DFT results

With r2SCAN, we obtain for Hf2PdW [No. 123] (+4.5% uniaxial strain along [110]) an average volume per atom of 18.5 Å³/atom.

Calculations on AuBa2In3 [No. 8] (at 8 GPa) with PBEsol yield an average volume per atom of 25.4 Å³/atom.

With vdW-DF3-opt1, we obtain for barium hexafluorogermanate [No. 166] (on the lattice of BaSiF6) a theoretical minimum direct band gap of 6.085 eV.

Calculations on CdF6Rb2 [No. 225] with HSE06 yield a formation enthalpy of -1.79 eV/atom.

With r2SCAN, we obtain for NiAl7 [C2/m] a density of states within about 0.2 eV of the Fermi energy of 0.357 states/eV per atom.

Calculations on ScIrAg6 [Fm-3m] with PBEsol yield a minimum optical phonon frequency ω_min at the Γ point (imaginary modes negative) of 57.41 cm^-1, a λ_e-ph of 0.351 and an electron mean free path at 300 K of 5.036 nm.

With HSE06, we obtain for NbSi4Ti [No. 2] a longitudinal sound velocity v_l (polycrystalline) of 7.811 km/s, an isotropic aggregate V_S of 4.642 km/s and a Debye temperature from elastic constants of 629.1 K.

Calculations on Co4FePd [No. 156] with LAK yield a density of states within about 0.2 eV of the Fermi energy of 0.481 states/eV per atom, a spin polarization around the Fermi energy of -53.21 % and a maximum atom-resolved spin moment of 2.971 Bohr magnetons.

With PBEsol, we obtain for CoIrRuW [No. 47] a minimum optical phonon frequency ω_min at the Γ point (imaginary modes negative) of 98.38 cm^-1, a λ_e-ph of 0.259 and an electron mean free path at 300 K of 12.85 nm.

Calculations on BeCdHg3S5 [No. 160] with SevenNet-l3i5+D3(BJ) (machine-learned potential) yield a formation enthalpy of -0.40 eV/atom.

Calculations on ordered Rb0.75K0.25I [No. 65] with HSE06 yield a theoretical band gap E_g of 4.84 eV.

Calculations on As3B4Bi3In2 [No. 156] (on the lattice of In2B4As3Sb3) with LDA yield a density of states within about 0.4 eV of the Fermi energy of 0.117 states/eV per atom.

With r2SCAN, we obtain for LiAgIn2S4 [I-4] an average volume per atom of 23.7 Å³/atom.

With r2SCAN, we obtain for Li6NO5I [F-43m] (remark: without LO-TO splitting) a highest optical phonon frequency at Γ of 932 cm^-1.

Calculations on ordered Zr0.5Ti0.5NiCuIn [No. 115] with r2SCAN yield a density of states within about 0.2 eV of the Fermi energy of 0.463 states/eV per atom.

Calculations on Nb4Cr [R-3m] with r2SCAN yield a density of states within about 0.2 eV of the Fermi energy of 1.059 states/eV per atom.